DFT results

Ga5 Mg1 (R32, no. 155), calcium substituting for magnesium, dopant: Ca, 25% / TM (remark: doubtful) / density of states within about 0.4 eV of the Fermi level 0.372 states/eV per atom
Hf1 Se3 Te1 Ti1 (P2$_1$/m, no. 11), tantalum substituting for titanium, site fraction 1/4 / optB88-vdW / density of states within about 0.4 eV of the Fermi level 0.453 states/eV per atom
zincblende tin monocarbide (F$\bar{4}$3m, no. 216) / HSE06 / calculated band gap 1.6 eV
Ag1 Au1 Hf1 (P4/nmm, no. 129) / r2SCAN+rVV10 / density of states within about 0.4 eV of the Fermi level 0.378 states/eV per atom
Au1 Fe1 Pt2 (R$\bar{3}$m, no. 166), (11$\bar{2}$0) surface, thickness t = 5.5 Å / GGA-PBEsol / density of states within about 0.2 eV of the Fermi level 0.768 states/eV per atom / spin polarisation near the Fermi level -38.60 % / largest spin moment on one atom 3.161 μB
Al1 Ga5 N6 (Pm, no. 6), neutral nitrogen monovacancy (site 6 of 6), supercell size: 24 atoms, reference: pure elements / r²SCAN / formation energy 3.9 eV
Ag1 La1 Pt4 (F$\bar{4}$3m, no. 216), palladium substituting for platinum, site fraction 1/16 / r²SCAN / substitution energy 0.3 eV
strontium hafnium oxide (SrHfO$_3$) (Cmcm, no. 63), rubidium substituting for strontium (4-fold site), site fraction 1/8 / HSE06 / calculated widest gap near the Fermi level 5.663 eV / calculated gap between filled and empty levels 0.000 eV; vs observed: undoped SrHfO3 (cubic perovskite, Pm-3m): band gap 6.1 eV